{"formula": "BiCaS2Br", "sg": "C2/m", "case": "O_S center (4-fold site), 1 in 12", "xc": "OFR2", "remark": "doubtful: it includes the strain energy of another functional's geometry", "substitution energy E_sub [eV]": -1.1}
{"formula": "Ga2SSeTe", "sg": "Cc", "case": "As_Se center, 1 in 6", "xc": "GGA-PBEsol", "substitution energy E_sub [eV]": 1.6}
{"formula": "WTa2N3", "sg": "P3", "case": "Ti_W center, 1 in 6", "xc": "r2SCAN-L", "remark": "doubtful: it includes the strain energy of another functional's geometry", "substitution energy E_sub [eV]": -4.6}
{"formula": "In2GeSTe2", "sg": "I4mm", "case": "As_S center, 1 in 5", "xc": "GGA-PBEsol", "substitution energy E_sub [eV]": 0.6}
{"formula": "trigonal GeSb4Te7", "case": "Se_Sb center (site 1 of 2), 1 in 16", "xc": "HSE", "remark": "doubtful: it includes the strain energy of another functional's geometry", "substitution energy E_sub [eV]": 1.3}
{"formula": "Ta2Zn3Al3", "sg": "Pmmm", "case": "Ga substituting for Zn (next to 4 Al, 4 Ta and 4 Zn), 1 in 12", "xc": "HSE", "substitution energy E_sub [eV]": 0.2}
{"formula": "PtSeTe", "sg": "C2/m", "case": "Sb substituting for Te, 1 in 12", "xc": "N12", "remark": "doubtful: it includes the strain energy of another functional's geometry", "substitution energy E_sub [eV]": 0.0}
{"formula": "wolframite-type NbScO4", "sg": "P2/c", "case": "Li_Sc center, 1 in 8", "xc": "MACE-MPA-0 (machine-learned potential)", "substitution energy E_sub [eV]": 6.6}
{"formula": "CrSi2-type NbGe2", "case": "W_Nb center, 1 in 9", "xc": "PET-OMat-S (machine-learned potential)", "substitution energy E_sub [eV]": 1.4}
{"formula": "Zn4SSe2Te", "sg": "Amm2", "case": "Al substituting for Zn (next to 2 Se and 2 Te), 1 in 16", "xc": "r²SCAN", "substitution energy E_sub [eV]": 1.0}
{"formula": "Al3In2P3Sb2", "sg": "R3m", "case": "Ge_In center (next to 1 P and 3 Sb), 1 in 8", "xc": "SevenNet-l3i5 (machine-learned potential)", "substitution energy E_sub [eV]": 0.2}
{"formula": "MgCa2Si2O7", "sg": "P-42_1m", "case": "Au_Mg center, 1 in 4", "xc": "OFR2", "remark": "doubtful: it includes the strain energy of another functional's geometry", "substitution energy E_sub [eV]": 7.5}
{"formula": "YZrAs", "sg": "P4/nmm", "case": "P substituting for As, 1 in 8", "xc": "LDA", "remark": "doubtful: it includes the strain energy of another functional's geometry", "substitution energy E_sub [eV]": -0.2}
{"formula": "pyrochlore Mn2Sb2O7", "case": "N_O center (4-fold site), 1 in 28", "xc": "r2SCAN+rVV10", "remark": "not the ground state; doubtful: it includes the strain energy of another functional's geometry", "substitution energy E_sub [eV]": 4.3}
{"formula": "CuLaOTe", "sg": "P4/nmm", "case": "As_Te center, 1 in 8", "xc": "OFR2", "remark": "doubtful: it includes the strain energy of another functional's geometry", "substitution energy E_sub [eV]": 0.4}
{"formula": "BiCuAu5", "sg": "P4/mmm", "case": "Ag_Bi center, 1 in 4", "xc": "r2SCAN+SOC", "remark": "doubtful", "substitution energy E_sub [eV]": -0.1}
{"formula": "Ga2Pd3Ba", "sg": "P6/mmm", "case": "Si_Ga center, 1 in 12", "xc": "PET-OMAD-S (machine-learned potential)", "substitution energy E_sub [eV]": -0.1}
{"formula": "GaSc3O6", "sg": "R-3", "case": "Hf_Sc center, 1 in 12", "xc": "MACE-MPA-0 (machine-learned potential)", "substitution energy E_sub [eV]": -0.4}
{"formula": "Mg3BN3", "sg": "P4/mmm", "case": "Sr_Mg center (4-fold site), 1 in 12", "xc": "MACE-MPA-0 (machine-learned potential)", "substitution energy E_sub [eV]": 1.4}
{"formula": "SnPdAu2", "sg": "I-4m2", "case": "Cd_Pd center, 1 in 8", "xc": "r²SCAN", "substitution energy E_sub [eV]": 0.3}
{"formula": "Cd6Se5Te", "sg": "Pm", "case": "Ga_Cd center (site 5 of 6), 1 in 12", "xc": "LDA", "remark": "doubtful: it includes the strain energy of another functional's geometry", "substitution energy E_sub [eV]": 0.4}
{"formula": "MoNb2Ta2P5", "sg": "P-6m2", "case": "Hf_Ta center, 1 in 6", "xc": "PET-MAD-S 1.6 (machine-learned potential)", "substitution energy E_sub [eV]": -0.6}
{"formula": "Ni7Ir", "sg": "Fm-3m", "case": "Ru_Ir center, 1 in 4", "xc": "GGA-PBEsol", "substitution energy E_sub [eV]": 0.5}
{"formula": "δ-Ni2Al3", "sg": "P-3m1", "case": "Sc_Al center (6-fold site), 1 in 18", "xc": "SevenNet-l3i5 (machine-learned potential)", "substitution energy E_sub [eV]": 0.6}
{"formula": "Mn4MoTi", "sg": "F-43m", "case": "Fe_Mn center, 1 in 16", "xc": "GGA-PBEsol", "substitution energy E_sub [eV]": 0.0}
{"formula": "LaYPd5Ga2", "sg": "P4/mmm", "case": "Si substituting for Ga, 1 in 8", "xc": "r²SCAN", "substitution energy E_sub [eV]": -0.4}
{"formula": "GaPt5Mg", "sg": "P4/mmm", "case": "As_Ga center, 1 in 4", "xc": "optB88-vdW", "remark": "doubtful: it includes the strain energy of another functional's geometry", "substitution energy E_sub [eV]": 0.3}
{"formula": "Hf3Te2", "sg": "I4/mmm", "case": "Bi_Hf center (13-fold site), 1 in 15", "xc": "PET-OMat-S (machine-learned potential)", "remark": "doubtful: it includes the strain energy of another functional's geometry", "substitution energy E_sub [eV]": 1.3}
{"formula": "BaSrAgSb", "sg": "F-43m", "case": "Ge substituting for Sb, 1 in 8", "xc": "r²SCAN", "remark": "doubtful", "substitution energy E_sub [eV]": 1.5}
{"formula": "CuAl2-type FeGe2", "case": "Co_Fe center, 1 in 8", "xc": "GGA-PBEsol", "substitution energy E_sub [eV]": -0.1}
{"formula": "Zn6Mg2S7Se", "sg": "Cm", "case": "In_Zn center (site 1 of 6), 1 in 12", "xc": "SevenNet-l3i5 (machine-learned potential)", "substitution energy E_sub [eV]": 0.7}
{"formula": "Ga2Ir", "sg": "P-62m", "case": "Sn_Ga center (12-fold site), 1 in 18", "xc": "BEEF-vdW", "remark": "doubtful: it includes the strain energy of another functional's geometry", "substitution energy E_sub [eV]": 0.8}